First-principles data

La3IrGa3Ge2 [P-62m] | r²SCAN | Bader volume averaged over La sites 22.4 Å3 | Bader volume averaged over Ir sites 25.1 Å3 | Bader volume averaged over Ga sites 18.7 Å3 | Bader volume averaged over Ge sites 26.9 Å3
Li7Cu6O12 [P-1] | r²SCAN | Bader volume averaged over Li sites 3.0 Å3 | Bader volume averaged over Cu sites 10.2 Å3 | Bader volume averaged over O sites 14.3 Å3
Y2Co2SiC [Immm] | r²SCAN | Bader volume averaged over Y sites 15.7 Å3 | Bader volume averaged over Co sites 17.1 Å3 | Bader volume averaged over Si sites 19.9 Å3 | Bader volume averaged over C sites 13.7 Å3
Ni6GaTe2 [I4mm] | r²SCAN | Bader volume averaged over Ni sites 11.6 Å3 | Bader volume averaged over Ga sites 11.4 Å3 | Bader volume averaged over Te sites 24.1 Å3
YAgGe2S6 [C2/c] | r²SCAN | Bader volume averaged over Ag sites 20.5 Å3 | Bader volume averaged over Y sites 15.0 Å3 | Bader volume averaged over Ge sites 13.2 Å3 | Bader volume averaged over S sites 28.2 Å3
Ba2Sr2Ca3 [R-3m] | r²SCAN | Bader volume averaged over Ba sites 48.2 Å3 | Bader volume averaged over Sr sites 35.9 Å3 | Bader volume averaged over Ca sites 65.9 Å3
RbK5Te3 [C2/c] | r2SCAN+rVV10 | Bader volume averaged over Rb sites 32.4 Å3 | Bader volume averaged over K sites 25.8 Å3 | Bader volume averaged over Te sites 71.4 Å3
Sr2Au2Ga [C2/m] | r²SCAN | Bader volume averaged over Sr sites 20.7 Å3 | Bader volume averaged over Au sites 34.8 Å3 | Bader volume averaged over Ga sites 20.9 Å3
Fe2GeP [P2_1/c] | r²SCAN | Bader volume averaged over Fe sites 10.4 Å3 | Bader volume averaged over Ge sites 15.3 Å3 | Bader volume averaged over P sites 13.7 Å3
CsRb3H4 [I4/mmm] | r2SCAN+rVV10 | Bader volume averaged over Cs sites 41.6 Å3 | Bader volume averaged over Rb sites 32.2 Å3 | Bader volume averaged over H sites 20.7 Å3
KGaZrBr6 [P-31c] | r2SCAN+rVV10 | Bader volume averaged over K sites 22.1 Å3 | Bader volume averaged over Ga sites 22.9 Å3 | Bader volume averaged over Zr sites 12.8 Å3 | Bader volume averaged over Br sites 40.9 Å3
CuFeCr2O7 [P1] | r2SCAN+U | Bader volume averaged over Cu sites 10.1 Å3 | Bader volume averaged over Fe sites 7.8 Å3 | Bader volume averaged over Cr sites 7.5 Å3 | Bader volume averaged over O sites 13.7 Å3
Ti2MoFe5B2 [P4/mbm] | r²SCAN | Bader volume averaged over Ti sites 9.1 Å3 | Bader volume averaged over Mo sites 13.8 Å3 | Bader volume averaged over Fe sites 11.7 Å3 | Bader volume averaged over B sites 8.2 Å3
TlNBr [P21/c] | r2SCAN+rVV10 | Bader volume averaged over Tl sites 34.0 Å3 | Bader volume averaged over N sites 18.7 Å3 | Bader volume averaged over Br sites 37.5 Å3
IrInSn [F-43m] | r²SCAN | Bader volume averaged over Ir sites 24.9 Å3 | Bader volume averaged over In sites 18.4 Å3 | Bader volume averaged over Sn sites 20.6 Å3
Cs9GaO4 [I4/mcm] | r2SCAN+rVV10 | Bader volume averaged over Cs sites 73.9 Å3 | Bader volume averaged over Ga sites 9.3 Å3 | Bader volume averaged over O sites 18.0 Å3